DFT-r2SCAN run on Si2N2O (Cmc21), Fe migration by the interstitial mechanism, path: the lowest for long-range travel along one line, charge +2 (remark: the supercell may bias an open shell's anisotropy; not checked against measurements) finished: dE_m/dε for in-plane biaxial strain, (001) plane (ε > 0 in tension) = -148 meV/%, strain sensitivity of the diffusion (migration) barrier, ∂E_m/∂ε, uniaxial stress along [100], tension positive = 15 meV/%
DFT-HSE06 run on α-CaF₂, silver hopping between interstitial positions, path: the lowest for long-range travel, charge 0 (remark: the supercell may bias an open shell's anisotropy; not checked against measurements) finished: biaxial strain sensitivity of the activation energy for migration, (001) plane, tension positive, signed minimum over orientations = -12 meV/%, maximum ∂E_m/∂ε_biax over orientations, (001) plane, tensile strain positive = -5 meV/%, lower limit over orientations of the slope of hopping barrier versus tensile strain, uniaxial loading along [110] = -44 meV/%, upper limit over orientations of the slope of hopping barrier versus tensile strain, uniaxial loading along [110] = 43 meV/%
DFT-PBEsol run on wurtzite BeO (P6₃mc), copper hopping between interstitial positions, path: the lowest for long-range travel within one plane, charge 0 (remark: a rival form or path lies close; the supercell may bias an open shell's anisotropy; not checked against measurements) finished: dE_m/dε for in-plane biaxial strain, (001) plane (ε > 0 in tension) = 25 meV/%, lower limit over orientations of the slope of hopping barrier versus tensile strain, uniaxial loading along [100] = 5 meV/%, upper limit over orientations of the slope of hopping barrier versus tensile strain, uniaxial loading along [100] = 11 meV/%
DFT-PBEsol run on wurtzite GaN (P63mc), Mo migration by the interstitial mechanism, path: the lowest for long-range travel within one plane, charge +2 (remark: a rival form or path lies close; the supercell may bias an open shell's anisotropy; not checked against measurements) finished: dE_m/dε for in-plane biaxial strain, (001) plane (ε > 0 in tension) = -8 meV/%, lower limit over orientations of the slope of hopping barrier versus tensile strain, uniaxial loading along [100] = -32 meV/%, upper limit over orientations of the slope of hopping barrier versus tensile strain, uniaxial loading along [100] = 21 meV/%